With transition-state theory on rev-vdW-DF2//r2SCAN+rVV10 (no better than guessing on published processes), we obtain for the initial uptake of bis(ethylbenzene)molybdenum after the inhibitor acetylacetone (enol) (100 Pa; a full layer wherever it stays) on pristine W(110) compared with an amorphous Si3N4 surface carrying 4.3 NH2 and 4.3 NH groups per nm² (at 10 Pa precursor) (remark: this method missed its lab check on sticking probabilities; first steps on ideal surfaces, not a film's selectivity; one patch of a glass that a learned potential made; the slab has a lower form; this approach missed its lab check on selectivity; uptake on Si3N4 is rough; uptake on W(110) may be too high) a log10 of the uptake rate on W(110) over that on Si3N4 (150 °C) of 1.0, a log10 of the uptake rate on W(110) over that on Si3N4 (250 °C) of 0.8 and a log10 of the uptake rate on W(110) over that on Si3N4 (350 °C) of 0.7.